When C$_{10}$H$_{13}$NO$_5$ in P$\bar{1}$, no. 2 is calculated with r²SCAN+rVV10, the electron mass (at 14° from [1−10]) is 4.3 m_e and the electron mass (along [110]) is 7.9 m_e.